Simulation summary

We ran ωB97M-V//ωB97X-D3(BJ) on gaseous TiCl4(SMe2) (name: tetrachloro(dimethyl sulfide)titanium) (remark: not checked against measurements) and found that its vertical ionisation energy (VIE) is 9.78 eV, its adiabatic ionization potential (cation consists of loosely bound fragments) is 8.71 eV and its electron affinity at the fixed neutral geometry is 2.41 eV.

When gaseous WBr4 (name: tungsten tetrabromide) is calculated with ωB97M-V//ωB97X-D3(BJ) (remark: not checked against measurements), the vertical ionisation energy (VIE) is 8.19 eV, the adiabatic ionization potential is 8.00 eV, the electron affinity at the fixed neutral geometry is 1.92 eV, the adiabatic electron affinity (EA_a) is 2.47 eV and the VDE of the anion is 2.98 eV.

When gaseous GaO(OH) (name: hydroxooxogallium) is calculated with CCSD(T)//ωB97X-D3(BJ) (remark: not checked against measurements), the vertical ionisation energy (VIE) is 10.35 eV, the adiabatic ionization potential is 10.11 eV, the electron affinity at the fixed neutral geometry is 0.60 eV and the adiabatic electron affinity (EA_a) is 1.22 eV.

We ran B2GP-PLYP-D3(BJ)//ωB97X-D3(BJ) on gaseous ZnCl(OSiH3) (name: chloro(siloxo)zinc) (remark: not checked against measurements) and found that its vertical ionisation energy (VIE) is 11.09 eV, its adiabatic ionization potential is 10.42 eV, its electron affinity at the fixed neutral geometry is 0.19 eV, its adiabatic electron affinity (EA_a) is 0.99 eV and its VDE of the anion is 2.47 eV.

We ran r2SCAN-D4//ωB97X-D3(BJ) on gaseous Ti(NHMe)4 (name: tetrakis(methylamido)titanium) (remark: not checked against measurements) and found that its vertical ionisation energy (VIE) is 7.35 eV, its adiabatic ionization potential is 6.88 eV, its adiabatic electron affinity (EA_a) is 0.01 eV and its VDE of the anion is 0.45 eV.

We ran r2SCAN-D4//ωB97X-D3(BJ) on gaseous NiMe2 (name: dimethylnickel) (remark: not checked against measurements; a ground state's spin is unsure) and found that its vertical ionisation energy (VIE) is 8.47 eV, its adiabatic ionization potential is 7.55 eV and its adiabatic electron affinity (EA_a) is 1.42 eV.

We ran PBE0-D3(BJ)//ωB97X-D3(BJ) on gaseous Hguan (name: N,N'-diisopropyl-N'',N''-dimethylguanidine) and found that its vertical ionisation energy (VIE) is 7.73 eV and its adiabatic ionization potential is 6.95 eV.

When gaseous C2F5CH=CH2 (name: 3,3,4,4,4-pentafluoro-1-butene) is calculated with ωB97M-V//ωB97X-D3(BJ), the vertical ionisation energy (VIE) is 11.24 eV and the adiabatic ionization potential is 10.82 eV.